Calculations on SeTe (P212121) with PBEsol (remark: doubtful) yield an average DOS within approximately ±0.4 eV of the Fermi level of 0.403 states/eV per atom.
With r2SCAN, we obtain for InTi8 (I4/mmm) an average DOS within approximately ±0.4 eV of the Fermi level of 1.152 states/eV per atom.
Calculations on Rh incorporated on the Ag sublattice in AgTi2 (I4/mmm) (1 in 9) with PBEsol yield an average DOS within approximately ±0.4 eV of the Fermi level of 0.731 states/eV per atom.
With SG4, we obtain for C7MoTa6 (C2/m) an average DOS within approximately ±0.4 eV of the Fermi level of 0.335 states/eV per atom.
Calculations on Ir5InAl4 (P4/mmm) with r2SCAN yield an average DOS within approximately ±0.4 eV of the Fermi level of 0.210 states/eV per atom.
Calculations on O incorporated on the N sublattice in LaNNi (P42/mmc) (1 in 8) with PBEsol yield an average DOS within approximately ±0.4 eV of the Fermi level of 0.582 states/eV per atom.
With optB88-vdW, we obtain for the neutral Ir vacancy in Al3Ir2 (P-3m1) (45-atom cell) an average DOS within approximately ±0.4 eV of the Fermi level of 0.458 states/eV per atom.
Calculations on Se incorporated on the S sublattice (site 4 of 8) in NbS8Ta2W (P3m1) (1 in 32) with rVV10 yield an average DOS within approximately ±0.4 eV of the Fermi level of 0.522 states/eV per atom.
Calculations on Mn8Al7As (Cmmm) (middle pair) with r2SCAN yield an average DOS within approximately ±0.4 eV of the Fermi level of 0.578 states/eV per atom, a spin polarisation of the electronic states near the Fermi level of -44.30 %, a total magnetization of the cell of 51.27 Bohr magnetons and a maximum local spin moment of 3.349 Bohr magnetons.
Calculations on Ga incorporated on the Zn sublattice (6-fold site) in Cu2O4Zn (R3m) (1 in 4) with HSE06 (remark: doubtful: the cell isn't fully relaxed) yield an average DOS within approximately ±0.4 eV of the Fermi level of 0.274 states/eV per atom.
With r2SCAN, we obtain for Cd incorporated on the Ga sublattice (site 1 of 3) in Au3Ca2Ga4In (P-4m2) (5% Cd) an average DOS within approximately ±0.4 eV of the Fermi level of 0.407 states/eV per atom.
Calculations on a neutral Cu-on-Mg antisite (next to 5 Cu and 3 Ir) in Mg3IrCu2 (P-3m1) (48-atom cell) with rev-vdW-DF2 yield an average DOS within approximately ±0.4 eV of the Fermi level of 0.324 states/eV per atom.
With HSE12s, we obtain for Au4In5Sn3 (Fmm2) an average DOS within approximately ±0.4 eV of the Fermi level of 0.300 states/eV per atom.
With r2SCAN, we obtain for C2N3Ti4V (R3m) an average DOS within approximately ±0.4 eV of the Fermi level of 0.394 states/eV per atom.
Calculations on a neutral Al-on-Ta antisite in HfTaAl4 (F-43m) (24-atom cell) with LDA yield an average DOS within approximately ±0.4 eV of the Fermi level of 0.468 states/eV per atom.
With mBEEF, we obtain for Se incorporated on the S sublattice (site 3 of 6) in S3Sn2Te (P3m1) (1 in 18) an average DOS within approximately ±0.4 eV of the Fermi level of 0.219 states/eV per atom.
With rMS-RPBEl, we obtain for In4Sb3Se (I-42m) an average DOS within approximately ±0.4 eV of the Fermi level of 0.291 states/eV per atom.
Calculations on BiP (P2/m) with r²SCAN+SOC yield an average DOS within approximately ±0.4 eV of the Fermi level of 0.156 states/eV per atom.
With HSE06, we obtain for neutral interstitial S in S5Sc6 (C2/m) (33-atom cell) an average DOS within approximately ±0.4 eV of the Fermi level of 0.425 states/eV per atom.
With LDA, we obtain for Ir3RhY2 (R-3m) an average DOS within approximately ±0.4 eV of the Fermi level of 0.748 states/eV per atom.
With BEEF-vdW, we obtain for LaY2ScP4 (P2/m) an average DOS within approximately ±0.4 eV of the Fermi level of 0.117 states/eV per atom.
Calculations on a neutral Sb-on-Au antisite (next to 5 Sb and 1 Sn) in Au3Sb2Sn (I4/mmm) (30-atom cell) with HSE06 yield an average DOS within approximately ±0.4 eV of the Fermi level of 0.367 states/eV per atom.
Calculations on the neutral Bi vacancy (site 1 of 2) in BiPd3 (Pmma) (32-atom cell) with HISS yield an average DOS within approximately ±0.4 eV of the Fermi level of 0.341 states/eV per atom.
With r2SCAN, we obtain for Co6NiCu5 (Pm) an average DOS within approximately ±0.4 eV of the Fermi level of 0.706 states/eV per atom, a spin polarisation of the electronic states near the Fermi level of -59.83 % and a maximum local spin moment of 1.995 Bohr magnetons.